First-principles data

crystal; system; theory; remark; result
a shorted capacitor of wurtzite Al0.75Sc0.25N (0001) between V(110) electrodes; 8 cation planes thick, ordered alloy with zigzag chains of the rarer cation, bcc V strained to fit the film, single domain, planes counted from the interface that the polarization points away from; r2SCAN+rVV10; "not checked against measurements; the electrode is strained by up to 5.3%; an interface reacted"; "out-of-plane component of the cation–anion relative polar displacement for cation layer 7 0.57 angstrom; out-of-plane component of the cation–anion relative polar displacement for cation layer 8 -0.07 angstrom"
orthorhombic (Pca2_1) ZrO2(001) ferroelectric capacitor with Mo(110) electrodes at zero bias; 8 cation planes thick, bcc Mo strained to fit the film, abrupt single-domain model, polarization counted from cubic fluorite, with 1 O added for each outermost cation at its top interface, polarized away from the top interface, planes counted from the interface that the polarization points away from; r2SCAN+rVV10; not checked against measurements; out-of-plane component of the cation–anion relative polar displacement for cation layer 7 0.27 angstrom
IrAl/Ga0.67Sc0.33N/IrAl stack in short circuit ((0001)-oriented wurtzite film, Al-terminated (001) electrodes); 8 cation planes, zigzag-chain ordered alloy of the minority cation, CsCl-type IrAl clamped to the film's in-plane lattice parameter, abrupt single-domain supercell, planes numbered from the interface facing the tail of P; r2SCAN+rVV10; not checked against measurements; "out-of-plane component of the cation–anion relative polar displacement for cation layer 7 0.61 angstrom; out-of-plane component of the cation–anion relative polar displacement for cation layer 8 0.65 angstrom"
wurtzite-structured Zn0.67Mg0.33O(0001) thin film with titanium-terminated TiB2(0001) top and bottom electrodes shorted together; 8 cation planes thick, ordered alloy with zigzag chains of the rarer cation, AlB2-type TiB2 strained to fit the film, single domain, planes counted from the interface that the polarization points away from; r2SCAN+rVV10; "not checked against measurements; the electrode is strained by up to 7.3%; an interface reacted"; "out-of-plane component of the cation–anion relative polar displacement for cation layer 7 0.70 angstrom; out-of-plane component of the cation–anion relative polar displacement for cation layer 8 -1.47 angstrom"